LAK with a full core hole on r2SCAN geometries run on a-InGaZnO4 at a low density of 4.75 g/cm³, O atom (neighbours Ga at 1.86 Å (which has 4 O), Zn at 1.92 Å (3 O), In at 2.21 Å (5 O)), defect-free, quenched sample 8, 1 eV broadening, energy scale calibrated to ZnO's measured peak (remark: such values missed their lab check; a learned potential made the glass) finished: O K-edge onset energy (σ = 0.25 Mb) = 531.63 eV, E_centroid (O K-edge XAS, 528–548 eV) = 538.28 eV, O K-edge XANES peak energy (peak 1 of 4) = 533.0 eV, photon energy of O K-edge absorption peak 2 of 4 = 536.8 eV, O K-edge photoabsorption peak location (no. 3 of 4) = 542.5 eV, energy position of peak 4 of 4 in the O K-edge X-ray absorption near-edge structure = 546.2 eV